amorphous InGaZnO4 (cooled at 270 K/ps), In atom (bonded to 6 O at 2.10 to 2.33 Å), defect-free, quenched sample 3 / r2SCAN (remark: such values missed their lab check, which had only other elements; a learned potential made the glass; the sign means little, as η is near 1) / ¹¹⁵In quadrupole coupling C_Q (eQV_zz/h): 154 MHz / quadrupole asymmetry parameter η: 0.92
In$_{2}$O$_{3}$ in the amorphous state, In atom (bonded to 5 O at 2.05 to 2.27 Å), melt-quench model no. 3, without defects / LAK on r2SCAN geometries (remark: such values missed their lab check, which had only other elements; a learned potential made the glass) / ¹¹⁵In quadrupole coupling C_Q (eQV_zz/h): -235 MHz
amorphous mixed oxide of indium, gallium and zinc in the atomic proportions 10:1:1, In atom (bonded to 6 O; to 5 O without the defect; 3.63 Å from the defect) at an O vacancy holding one H (charge -1; as H on metal; the missing O was bonded to 3 In; nearest metals In at 2.1 Å, In at 2.2 Å, In at 2.4 Å, Ga at 2.9 Å and In at 3.5 Å) / r2SCAN (remark: such values missed their lab check, which had only other elements; a learned potential made the glass; it may ionize in a larger cell; metals trap two of the electrons, and in HSE06 such forms are almost never as stable as charge +1; includes a lasting rearrangement of the glass) / ¹¹⁵In quadrupole coupling C_Q (eQV_zz/h): 223 MHz / quadrupole asymmetry parameter η: 0.73
amorphous mixed oxide of indium, gallium and zinc in the atomic proportions 2:2:1, In atom (with a share of the trapped electrons; neighbours O at 2.08, 2.28, 2.32 and 2.46 Å; nearest metal Zn at 2.61 Å; 3.8 Å from the defect) at interstitial H (charge -1; as a hydroxyl; nearest metals Zn at 2.4 Å, In at 2.7 Å, In at 2.8 Å, Ga at 2.9 Å and In at 3.1 Å) / LAK on r2SCAN geometries (remark: such values missed their lab check, which had only other elements; a learned potential made the glass; metals trap two of the electrons, and in HSE06 such forms are almost never as stable as charge +1) / ¹¹⁵In quadrupole coupling C_Q (eQV_zz/h): -340 MHz / quadrupole asymmetry parameter η: 0.52
amorphous mixed oxide of indium, gallium and zinc in the atomic proportions 2:1:2, In atom (with a share of the trapped electrons; neighbours O at 2.13, 2.13, 2.27, 2.48 and 2.59 Å; nearest metal Zn at 2.86 Å; 4.5 Å from the defect) at interstitial H (charge -1; as a hydroxyl; nearest metals Zn at 2.4 Å, Ga at 2.5 Å, Ga at 2.6 Å, In at 2.8 Å and Ga at 2.8 Å) / HSE06 on r2SCAN geometries (remark: such values missed their lab check, which had only other elements; a learned potential made the glass; the structure isn't a minimum in HSE06; it may ionize in a larger cell; metals trap two of the electrons, and in HSE06 such forms are almost never as stable as charge +1; includes a lasting rearrangement of the glass; the sign means little, as η is near 1) / ¹¹⁵In quadrupole coupling C_Q (eQV_zz/h): -209 MHz / quadrupole asymmetry parameter η: 0.96
amorphous mixed oxide of indium, gallium and zinc in the atomic proportions 4:2:3, In atom (bonded to 5 O; 3.55 Å from the defect) at an O vacancy (charge 0; the missing O was bonded to 1 In, 1 Ga and 1 Zn; nearest metals Ga at 1.5 Å, In at 1.7 Å, Zn at 2.3 Å, In at 3.2 Å and Zn at 3.4 Å) / r2SCAN (remark: such values missed their lab check, which had only other elements; a learned potential made the glass) / ¹¹⁵In quadrupole coupling C_Q (eQV_zz/h): 190 MHz / quadrupole asymmetry parameter η: 0.80
amorphous ternary oxide containing indium and gallium in a mole ratio of 3 to 1, In atom (bonded to 5 O and 1 H; to 6 O without the defect; 2.44 Å from the defect) at an O vacancy holding one H (charge +1; as H on metal; the missing O was bonded to 4 In; nearest metals In at 2.0 Å, In at 2.4 Å, In at 2.5 Å, In at 2.6 Å and In at 3.2 Å) / LAK on r2SCAN geometries (remark: such values missed their lab check, which had only other elements; a learned potential made the glass) / ¹¹⁵In quadrupole coupling C_Q (eQV_zz/h): 116 MHz
amorphous mixed oxide of indium, gallium and zinc in the atomic proportions 2:1:1, In atom (bonded to 6 O; 2.98 Å from the defect) at interstitial H (charge +1; as a hydroxyl; nearest metals Zn at 2.5 Å, Ga at 2.5 Å, In at 2.6 Å, Ga at 2.7 Å and In at 2.8 Å) / LAK on r2SCAN geometries (remark: such values missed their lab check, which had only other elements; a learned potential made the glass) / ¹¹⁵In quadrupole coupling C_Q (eQV_zz/h): 230 MHz
amorphous mixed oxide of indium, gallium and zinc in the atomic proportions 4:1:1, In atom (bonded to 4 O; 3.10 Å from the defect) at an O vacancy (charge +2; the missing O was bonded to 3 In and 1 Ga; nearest metals In at 2.2 Å, Ga at 2.2 Å, In at 2.4 Å, In at 2.7 Å and Zn at 3.0 Å) / LAK on r2SCAN geometries (remark: such values missed their lab check, which had only other elements; a learned potential made the glass; includes a lasting rearrangement of the glass) / ¹¹⁵In quadrupole coupling C_Q (eQV_zz/h): -64 MHz
amorphous mixed oxide of indium, gallium and zinc in the atomic proportions 5:1:3, In atom (bonded to 6 O; to 5 O without the defect; 2.63 Å from the defect) at interstitial H (charge -1; as a hydroxyl; nearest metals Zn at 2.4 Å, In at 2.6 Å, In at 2.7 Å, In at 2.7 Å and In at 2.8 Å) / HSE06 on r2SCAN geometries (remark: such values missed their lab check, which had only other elements; a learned potential made the glass; it may ionize in a larger cell; metals trap two of the electrons, and in HSE06 such forms are almost never as stable as charge +1) / ¹¹⁵In quadrupole coupling C_Q (eQV_zz/h): 128 MHz
amorphous In-Ga-Zn oxide (In:Ga:Zn = 3:1:2), In atom (bonded to 6 O; 3.22 Å from the defect) at an O vacancy holding one H (charge -1; as H on metal; the missing O was bonded to 3 In and 1 Zn; nearest metals In at 1.7 Å, In at 2.1 Å, In at 2.5 Å, In at 2.7 Å and Zn at 3.7 Å) / r2SCAN (remark: such values missed their lab check, which had only other elements; a learned potential made the glass; it may ionize in a larger cell; metals trap two of the electrons, and in HSE06 such forms are almost never as stable as charge +1) / ¹¹⁵In quadrupole coupling C_Q (eQV_zz/h): 174 MHz / quadrupole asymmetry parameter η: 0.64
amorphous mixed oxide of indium, gallium and zinc in the atomic proportions 3:1:1, In atom (bonded to 6 O at 2.11 to 2.37 Å), melt-quench model no. 3, without defects / LAK on r2SCAN geometries (remark: such values missed their lab check, which had only other elements; a learned potential made the glass) / ¹¹⁵In quadrupole coupling C_Q (eQV_zz/h): 210 MHz